{"formula": "α-cristobalite SiO2(101) with a single-silanol density of 4.9 nm⁻²", "case": "band of the antisymmetric Hf-N stretch of N bonded to two C and Hf (mixed with the rock of CH3 bonded to N; symmetric N-C stretch of CH3 bonded to N; one mode per cell) at the reacting site after the step Mg-O-H* + Hf(NMe2)4 → Mg-O-Hf(NMe2)3* + HNMe2 (earlier: MgCp2 binds at O-H and loses Cp as CpH, then H2O replaces the grafted group's Cp with OH, releasing CpH), 1.6 nm² cell", "xc": "GGA-PBEsol", "remark": "not checked against measurements; the product may have lower forms", "infrared intensity (per cell, field normal to the surface) [km/mol]": 1.0}
{"formula": "Ga dangling bond (backed by three N) with Ge in place of the Ga near the interface of HfO2 on GaN(0001)", "case": "0.7 Å into the GaN from interface 1, the Ga face, (0001), of GaN against HfO2", "xc": "HSE", "remark": "one site in one model; shallow levels aren't counted", "stable charge with the Fermi level at the VBM of GaN [e]": 2, "stable charge with the Fermi level at the CBM of GaN [e]": 0.00}
{"formula": "gaseous ZrCp(NH2)", "case": "name: amido(cyclopentadienyl)zirconium", "xc": "G0W0@ωB97X-D3(BJ)//ωB97X-D3(BJ)", "remark": "not checked against measurements", "binding energy of occupied level 1 (counted from the highest, with levels of like energy grouped) [eV]": 5.8, "binding energy of occupied level 2 (counted from the highest, with levels of like energy grouped) [eV]": 6.1, "binding energy of occupied level 3 (counted from the highest, with levels of like energy grouped) [eV]": 8.8, "binding energy of occupied level 4 (counted from the highest, with levels of like energy grouped) [eV]": 9.0, "binding energy of occupied level 5 (counted from the highest, with levels of like energy grouped) [eV]": 9.2, "binding energy of occupied level 6 (counted from the highest, with levels of like energy grouped) [eV]": 9.4}
{"formula": "O2 on Ru(10-15) precovered with 1.8 ethylbenzene molecules per nm²", "case": "1.69 nm² cell, PhEt: ethylbenzene", "xc": "RPBE//rev-vdW-DF2", "remark": "the same calculation in rev-vdW-DF2 missed its lab check on clean surfaces; an adsorbed state may be short-lived; only a state on top of the layer, and a chemisorbed one may have been missed; it may split as it lands", "adsorption energy (negative if bound) [eV]": -0.08}
{"formula": "In2O3 with an amorphous structure", "case": "O atom (bonded to 4 In; 2.66 Å from the defect) at interstitial H (charge -1; as H on metal; nearest metals In at 1.9 Å, In at 2.1 Å, In at 2.9 Å, In at 3.3 Å and In at 3.4 Å)", "xc": "r²SCAN", "remark": "not checked against measurements; a learned potential made the glass; usually not the lowest form at this charge; without the cell's charged background, about 0.2 eV higher per unit of positive charge; with the core hole its sign may differ", "initial-state O 1s binding-energy shift (relative to its element's mean in the defect-free film) [eV]": -0.42, "initial-state O 1s binding-energy shift (relative to the same atom without the defect) [eV]": 0.03}
{"formula": "amorphous ternary oxide containing gallium and zinc in a mole ratio of 1 to 2", "case": "Zn atom (neighbours O at 1.90, 1.99 and 2.00 Å; H at 1.68 Å; nearest metal Zn at 2.56 Å; 1.68 Å from the defect) at interstitial H (charge -1; as H on metal; nearest metals Zn at 1.7 Å, Zn at 1.7 Å, Zn at 2.6 Å, Ga at 2.7 Å and Zn at 2.7 Å)", "xc": "r²SCAN", "remark": "not checked against measurements; a learned potential made the glass; usually not the lowest form at this charge; without the cell's charged background, about 0.2 eV higher per unit of positive charge; with the core hole its sign may differ", "initial-state Zn 1s binding-energy shift (relative to its element's mean in the defect-free film) [eV]": 0.30, "initial-state Zn 1s binding-energy shift (relative to the same atom without the defect) [eV]": -0.14}
{"formula": "amorphous indium gallium zinc oxide with an atomic ratio of In:Ga:Zn = 1:2:1", "case": "18 In atoms, defect-free, quenched sample 7", "xc": "LAK on r2SCAN geometries", "remark": "such values missed their lab check, which had only other elements; a learned potential made the glass", "mean size of the quadrupole coupling C_Q of ¹¹⁵In (over all) [MHz]": 194, "mean size of the quadrupole coupling C_Q of ¹¹⁵In (over the 6 bonded to 5 O) [MHz]": 204, "mean size of the quadrupole coupling C_Q of ¹¹⁵In (over the 11 bonded to 6 O) [MHz]": 192}
{"formula": "clean Si(001)-2×1, with its top layer of Ge", "case": "neutral Te atom on Si's site, 2.36 nm² cell", "xc": "RPBE//r2SCAN+rVV10", "remark": "r2SCAN+rVV10 missed its lab check; includes a rearrangement of the surface; may include the trapping of the dopant's carrier", "segregation energy from the ninth atomic layer to the third atomic layer (under a dimer row) (negative if favourable) [eV]": -0.84, "segregation energy from the ninth atomic layer to the fourth atomic layer (under a dimer row) (negative if favourable) [eV]": -0.95}